DFT results

At the vdW-DF2 level, HfMo<sub>2</sub>O<sub>8</sub> (P-3m1, #164) shows an atomic volume of 17 Å³ per atom.

At the DFT-LDA level, wolframite InO<sub>4</sub>Ta (P2/c, #13) (-0.5% uniaxial strain along [010]) shows a calculated minimum direct energy gap of 3.744 eV.

According to r2SCAN-L, Ga<sub>2</sub>Ni<sub>2</sub>Sn (P-3m1, #164) (-3% biaxial strain in the (0001) plane) has a DOS within ~0.2 eV of E<sub>F</sub> of 0.267 states/eV per atom, an energy relative to the unstrained structure of 19.59 meV per atom and an average in-plane stress (tensile positive) of -6.081 GPa.

At the BEEF-vdW level, Bi<sub>6</sub>Ga<sub>5</sub>In (P3m1, #156) (-3% biaxial strain in the (0001) plane) (remark: doubtful) shows an energy relative to the unstrained structure of 14.80 meV per atom.

According to DFT (PBEsol), AlAsGa<sub>2</sub>P<sub>2</sub> (P-3m1, #164) (at 1.5 GPa) has a DOS within ~0.2 eV of E<sub>F</sub> of 0.418 states/eV per atom.

According to SCAN+rVV10, Mg2CdO3 (Immm) has a calculated minimum direct energy gap of 3.171 eV.

At the LDA (VWN) level, NiCuSn (I4/mmm) (on the lattice of AgCuSn) shows a DOS within ~0.2 eV of E<sub>F</sub> of 0.703 states/eV per atom.

According to HISS, Au<sub>5</sub>Co (Cmmm, #65) (remark: not the ground state) has a DOS within ~0.2 eV of E<sub>F</sub> of 0.210 states/eV per atom, a spin polarization near the Fermi level of -4.89 % and a largest atomic spin magnetic moment of 2.039 μ_B.

According to DFT (PBEsol), CuLaSr (Cmcm, #63) has an atomic volume of 33 Å³ per atom.

At the PET-OMAD-S (machine-learned potential) level, ordered Cd<sub>0.5</sub>Hg<sub>0.5</sub>Se (I-42d, #122) shows a Voigt–Reuss–Hill shear modulus of 14.50 GPa, a Hill-averaged Young's modulus of 39.70 GPa, a second-order elastic constant C<sub>11</sub> of 61.01 GPa, a second-order elastic constant C<sub>12</sub> of 45.31 GPa, a second-order elastic constant C<sub>13</sub> of 45.57 GPa and a second-order elastic constant C<sub>33</sub> of 61.55 GPa.

According to DFT (PBEsol), ordered Sn<sub>0.5</sub>Ge<sub>1.5</sub>C (P3m1, #156) (+1.6% biaxial strain in the (0001) plane, other dimensions held) has a calculated band gap of 0.0 eV.

At the PET-OMat-S (machine-learned potential) level, Cu<sub>2</sub>In<sub>2</sub>Sr (I4/mmm, #139) shows an atomic volume of 23 Å³ per atom.